First-principles data

the aqueous conversion of [ZnF(OH)(H2O)3] (trigonal bipyramidal, singlet) to [ZnF(OH)(H2O)2] (tetrahedral, singlet), balanced by liquid water | ωB97M-V/SMD//B3LYP-D4 with no outer waters (remark: not checked against measurements) | change in standard Gibbs free energy at 25 °C: -4.2 kJ/mol
monoclinic YAl3N4 [Cm], tungsten-on-aluminum substitution (WAl), an ordered alloy, on the 2a site with 4 N neighbours at a mean 1.96 Å | r2SCAN with HSE06 band edges (remark: an unsure finite-size correction; such peaks were too low in GaN) | luminescence band maximum for radiative capture of an electron by the defect with charge +3: 1.07 eV
zincblende Si0.5Ge0.5 [F-43m], copper-on-silicon substitution (CuSi), an ordered alloy, in its lowest form at each charge | DFT-r2SCAN (remark: the spin is unsure; not checked against measurements) | defect relaxation volume for q = 0: -1.4 Å^3 | lowest (most negative or least positive) strain derivative of the formation energy among defect orientations, (001) biaxial tension, q = 0: -9 meV/% | (dE_f/dε_∥)_max over orientations, (001) biaxial strain, tension positive, q = 0: 46 meV/% | dE_f/dε for uniaxial stress ∥ [110] (ε > 0 in tension, q = 0, min. over orientations): -10 meV/% | highest slope of formation energy vs. tensile strain among defect orientations, uniaxial stress along [110], charge 0: 37 meV/%
dissociative ionization of gaseous Rh(CO)(PF3) by electron impact to give Rh(PF3) + CO⁺ + 2 e⁻ | CCSD(T)//ωB97X-D3(BJ) (remark: not checked against measurements; some of this molecule's thresholds have a large triples correction) | thermochemical threshold E_th(0 K): 15.47 eV
SiClCH2CHCH2 adsorbed on Si-terminated MnP-type RhSi(011) (axes b < a < c) | rev-vdW-DF2 | d_min(C–Rh), adsorbate C to surface Rh: 2.19 Å | d_min(C–Si), adsorbate C to surface Si: 1.93 Å | d_min(Si–Rh), adsorbate Si to surface Rh: 2.33 Å | max. C-C bond length (adsorbate): 1.53 Å | C–Si bond length in the adsorbate: 1.90 Å | Si–Cl bond length in the adsorbate: 2.12 Å
trigonal Ni2Al3 [P-3m1], off-center O on the Ni site | PBEsol + defect scattering theory (remark: not checked against measurements; another form has nearly the same energy) | average residual resistivity per at.% over crystal directions, dilute limit: 23.4 μΩ cm per at.%
gaseous CoF(OH), name: fluoro(hydroxo)cobalt | ωB97M-V//ωB97X-D3(BJ) (remark: not a one-electron transition, so may not be a spectrum's first strong band) | Co 3d component of the MO emptied upon vertical ionization: 97 % | rms radius of the hole orbital for vertical ionization: 0.7 Å
pseudomorphic W overlayer on Ru(0001) at 1 ML coverage | DFT-PBEsol (remark: the added element's arrangement is assumed) | E_vac − E_F: 5.45 eV
monoclinic hafnium dioxide [P21/c], interstitial tungsten atom (W_i), charge +3, spin 1/2, about C1 symmetry, nucleus: W with 7 O at 2.03 to 2.28 Å and 1 Hf at 2.52 Å, part of the defect and with the most spin | PBEsol on HSE06 geometries (remark: transition-metal guests' couplings missed their lab check; much of the isotropic part may be the PAW potential's error; the PAW potential made test molecules' isotropic parts too large; the orbital term is left out, and may be large; the isotropic part lacks core polarization) | A_iso(¹⁸³W): 5.37 MHz
the aqueous cleavage of the Ge-O bond of GeCl3-OGeH3 (a cluster model of GeO2) by F⁻, 3 further explicit waters, etchant at 1 mol/L, associative path | PBE0-D3(BJ)/SMD//B3LYP-D4 (remark: this method missed its lab check; in ωB97M-V/SMD it lies below a neighboring minimum, so is no barrier from that side) | first transition-state free energy referenced to the reactants at infinite separation (germanium–fluorine bond formation, 25 °C): 45.9 kJ/mol
V_O–2H complex near the interface of a-SiO2 on a-InGaZnO4, 0.8 Å into the amorphous InGaZnO4 from interface 1 | DFT-HSE06 (remark: one site in one model; a lower structure may be missing; the passivant doesn't stay bonded at the defect; binding against interstitial H probably comes from the glass's unlike sites, not an attraction; includes a wider rearrangement of the stack; an unsure charge correction; its depth differs with its charge; not checked against measurements) | binding energy (positive if bound) relative to 2 separate atoms of interstitial H 4.1 Å into the amorphous SiO2, Fermi level at mid-gap of amorphous InGaZnO4: 2.06 eV
H2O + SiF(OH)2(NHSiH3) → SiH3(NH2) + SiF(OH)3 (in water), undissociated molecules at 1 mol/L in pure water, no explicit solvent | ωB97M-V/C-PCM//B3LYP-D4 (remark: checked against only a few measurements) | Δ_rG(25 °C): -40.0 kJ/mol
Na5Sn2 [R-3m], r2SCAN structure | HSE06 + Boltzmann transport with a constant relaxation time (remark: the same calculation in r2SCAN missed its lab check on Hall coefficients for a constant mean free path; a component's sign depends on the scattering that is assumed) | ordinary R_H (B ∥ a, B → 0, 295 K): 14.7 ×10⁻¹⁰ m³/C | normal Hall coefficient at 295 K in a weak magnetic field parallel to c (negative for n-type conduction): 2.63 ×10⁻¹⁰ m³/C | ordinary R_H at 295 K (low-field limit, directional average, negative if electron-like): 10.7 ×10⁻¹⁰ m³/C
amorphous In-Ga oxide (In:Ga = 1:1), O vacancy (charge +1; the missing O was bonded to 1 In and 2 Ga; nearest metals Ga at 1.7 Å, In at 1.9 Å, Ga at 2.5 Å, Ga at 3.3 Å and In at 3.4 Å) | LAK on r2SCAN geometries (remark: not checked against measurements; a learned potential made the glass; this form is never the stable one in HSE06) | root-mean-square width of the entire electron spin resonance spectrum arising from indium, gallium and hydrogen hyperfine interactions: 209.2 mT | overall ESR hyperfine broadening from In, Ga and H nuclei (standard deviation σ, single dominant nucleus excluded): 32.5 mT | effective fraction of the ~180-atom cell over which the spin is delocalised (participation ratio): 0.045
a-In–Ga–Zn–O with cation ratio In:Ga:Zn = 2:1:3, In atom (with a share of the trapped electrons; neighbours O at 2.12, 2.23, 2.29 and 2.51 Å; H at 2.33 Å; nearest metal In at 2.98 Å; 2.1 Å from the defect) at an O vacancy holding one H (charge -1; as H on metal; the missing O was bonded to 2 In and 1 Zn; nearest metals Zn at 1.8 Å, In at 2.1 Å, In at 2.3 Å, In at 3.3 Å and In at 3.4 Å) | DFT-r2SCAN (remark: not checked against measurements; a learned potential made the glass; metals trap two of the electrons, and in HSE06 such forms are almost never as stable as charge +1; includes a lasting rearrangement of the glass; without the cell's charged background, about 0.2 eV higher per unit of positive charge; with the core hole its sign may differ) | initial-state In 1s core-level shift (CLS) from the mean In binding energy in the defect-free film: 0.54 eV | change in the atom's initial-state In 1s binding energy on introducing the defect: 0.69 eV
tetragonal copper dialuminide (CuAl2) [I4/mcm], suspended (100)-oriented film, 0.5 nm in thickness,, 5 atomic layers, both faces Al-terminated and cut 1.09 Å above the next Al layer, 300 K, current along [010] | DFT-r2SCAN (remark: not checked against measurements) | width-normalized ballistic conductance at ΔE_F = -0.2 eV: 8.93 G₀/nm | width-normalized ballistic conductance at ΔE_F = -0.1 eV: 9.01 G₀/nm | width-normalized ballistic conductance at ΔE_F = +0.1 eV: 7.85 G₀/nm | width-normalized ballistic conductance at ΔE_F = +0.2 eV: 7.57 G₀/nm
the reaction Ni(iPr-dad)2(g) + SiCl4(g) + 2 H2(g) → NiSi(s) + 2 CH3C(CH2)NH2(g) + 2 CH2CNH(g) + 3 C2H4(g) + 4 HCl(g), iPr-dad: 1,4-diisopropyl-1,4-diazabutadiene | optB88-vdW//rev-vdW-DF2 (remark: this method missed its lab check, putting depositions too far uphill) | electronic energy change of the reaction, ΔE: 8.66 eV | reaction free energy at 200 °C with each gas at 1 bar: 2.12 eV | reaction free energy at 300 °C with each gas at 1 bar: 0.87 eV | reaction free energy at 400 °C with each gas at 1 bar: -0.37 eV
gas-phase ion-pair formation e⁻ + Hf(NMe2)3(NEtMe) → Hf(NMe2)2(NEtMe)⁺ + NMe2⁻ + e⁻ | B2GP-PLYP-D3(BJ)//ωB97X-D3(BJ) (remark: not checked against measurements) | thermochemical threshold E_th(0 K): 8.88 eV
freestanding (101)-oriented rutile SnO2 (P42/mnm) film 6 cation layers thick, with 3 HF taken up on each face per 27 Å² cell | r2SCAN+rVV10 (remark: not checked against measurements) | specific surface energy (mean of both faces, relative to the crystal and free HF at 0 K): -1.00 J/m2 | formation energy from bulk rutile (P42/mnm) and free HF molecules at 0 K: -281.7 meV per cation | integral adsorption energy per HF, starting from the uncovered film (negative for exothermic uptake): -1.656 eV
alpha-quartz SiO2 [P3221], Bi on Si's site, in its lowest form at each charge | DFT-r2SCAN (remark: not checked against measurements) | E(+/0) - E_VBM: 1.23 eV | pressure coefficient of ε(+1/0) − E_V: 89 meV/GPa | pressure coefficient of the (+1/0) transition level relative to the conduction band, as depth below the CBM: 4 meV/GPa
neutral aqueous hydrolysis of In(OH)2(H2O)–PH2 (a cluster mimicking InP) at the In–P bond, 2 further explicit waters, in pure water, hydrolysis | DLPNO-CCSD(T)/CBS//B3LYP-D4 plus ωB97M-V/SMD solvation (remark: this method missed its lab check; the metal has fewer neighbors than in many solids, so may react far more easily than its film; the metal may hold too few waters; ωB97M-V's barriers on metals are below measured ones) | ΔG‡(25 °C, largest rise from reactants or any earlier minimum): 100.7 kJ/mol | log10 of the Eyring rate constant per bond (s⁻¹) in pure water at 25 °C: -4.8
amorphous In-Ga-Zn oxide (In:Ga:Zn = 1:3:6), O atom (of those within 4 Å) whose 1s level changes most at an O vacancy holding one H (charge -1; with two electrons trapped on metals) | LAK on r2SCAN geometries (remark: such values missed their lab check; a learned potential made the glass; some sites may ionize in a larger cell; some sites aren't minima in HSE06; some sites include a lasting rearrangement of the glass; most sites are probably less stable than at charge +1) | average magnitude of C_Q = e²qQ/h for ¹⁷O across 12 sites: 3.00 MHz | minimum magnitude of the ¹⁷O quadrupolar coupling constant C_Q over 12 sites: 0.95 MHz | unsigned ¹⁷O QCC (C_Q), max. over 12 sites: 4.96 MHz | standard deviation (1σ) of the magnitude of the ¹⁷O quadrupolar coupling constant C_Q over 12 sites: 1.50 MHz
amorphous In-Ga-Zn oxide (In:Ga:Zn = 1:1:2), 18 Ga atoms, defect-free, quenched sample 4 | r2SCAN with semicore states (remark: such values missed their lab check; a learned potential made the glass) | average magnitude of the ⁷¹Ga quadrupole coupling constant C_Q over all Ga atoms: 16.5 MHz | magnitude of the ⁷¹Ga quadrupole coupling constant C_Q averaged over the 15 atoms with 4 O nearest neighbors: 16.4 MHz | magnitude of the ⁷¹Ga quadrupole coupling constant C_Q averaged over the 3 atoms with 5 O nearest neighbors: 17.2 MHz
monoclinic AuAl [P21/m] | r2SCAN + Boltzmann transport (remark: this method missed its lab check) | λ_xx at 295 K from ρλ divided by the phonon-limited resistivity, along a: 10.6 nm | electron mean free path at 295 K, as ρλ over the phonon-limited resistivity, yy, along b: 10.2 nm | electron mean free path at 295 K (zz), ρλ divided by phonon-limited resistivity: 12.1 nm | λ_xx, current-weighted, at 295 K, along a: 11.2 nm | electron MFP weighted by current contribution, yy component along b, T = 295 K: 11.8 nm | current-weighted electronic mean free path (zz) at T = 295 K: 13.7 nm